| compound | symmetry | theory | result |
|---|---|---|---|
| Sc₂MgZr₂ | P3̄m1, No. 164 | DFT-r2SCAN | Sc 3d PDOS per atom integrated over occupied states 1.9; Sc 3d-band center vs. EF (occupied states) -0.85 eV; Zr 4d PDOS per atom integrated over occupied states 3.1; Zr 4d-band center vs. EF (occupied states) -1.27 eV |
| ordered Zr₀.₅Ti₂.₅Nb | Fmm2, No. 42 | DFT-r2SCAN | Zr 4d PDOS per atom integrated over occupied states 3.3; Zr 4d-band center vs. EF (occupied states) -1.53 eV; Ti 3d PDOS per atom integrated over occupied states 2.9; Ti 3d-band center vs. EF (occupied states) -1.17 eV; Nb 4d PDOS per atom integrated over occupied states 4.5; Nb 4d-band center vs. EF (occupied states) -1.53 eV |
| Sc11Pt4Au9 | Cmmm | DFT-r2SCAN | Sc 3d PDOS per atom integrated over occupied states 1.9; Sc 3d-band center vs. EF (occupied states) -2.56 eV; Pt 5d PDOS per atom integrated over occupied states 9.0; Pt 5d-band center vs. EF (occupied states) -3.83 eV; Au 5d PDOS per atom integrated over occupied states 9.6; Au 5d-band center vs. EF (occupied states) -5.01 eV |
| YZnAl2 | Cmcm | DFT-r2SCAN | Y 4d PDOS per atom integrated over occupied states 2.4; Y 4d-band center vs. EF (occupied states) -2.26 eV; Zn 3d PDOS per atom integrated over occupied states 9.9; Zn 3d-band center vs. EF (occupied states) -7.84 eV; Al 3p PDOS per atom integrated over occupied states 2.5; Al 3p-band center vs. EF (occupied states) -3.15 eV |
| Sr2Ag4Al3 | Fmmm | DFT-r2SCAN | Ag 4d PDOS per atom integrated over occupied states 9.8; Ag 4d-band center vs. EF (occupied states) -5.12 eV; Al 3p PDOS per atom integrated over occupied states 2.6; Al 3p-band center vs. EF (occupied states) -2.95 eV |
| Ba₂Pd₄Ga₃Sn | P4̄m2, No. 115 | DFT-r2SCAN | Ga 4p PDOS per atom integrated over occupied states 2.2; Ga 4p-band center vs. EF (occupied states) -2.50 eV; Sn 5s PDOS per atom integrated over occupied states 1.5; Sn 5s-band center vs. EF (occupied states) -7.27 eV; Sn 5p PDOS per atom integrated over occupied states 2.8; Sn 5p-band center vs. EF (occupied states) -2.72 eV |
| elpasolite-type Cs₂KAgF₆ | - | DFT-r2SCAN | Cs 5p PDOS per atom integrated over occupied states 5.9; barycentre of the filled part of the Cs 5p band referenced to the valence band edge Ev -5.65 eV; K 3p PDOS per atom integrated over occupied states 6.0; barycentre of the filled part of the K 3p band referenced to the valence band edge Ev -10.45 eV; Ag 4d PDOS per atom integrated over occupied states 8.9; barycentre of the filled part of the Ag 4d band referenced to the valence band edge Ev -3.48 eV |
| CsLi₂TeCl | I4mm, No. 107 | r2SCAN+rVV10 | Cs 5p PDOS per atom integrated over occupied states 6.0; barycentre of the filled part of the Cs 5p band referenced to the valence band edge Ev -8.37 eV; Te 5s PDOS per atom integrated over occupied states 1.8; barycentre of the filled part of the Te 5s band referenced to the valence band edge Ev -9.36 eV; Te 5p PDOS per atom integrated over occupied states 5.4; barycentre of the filled part of the Te 5p band referenced to the valence band edge Ev -0.76 eV |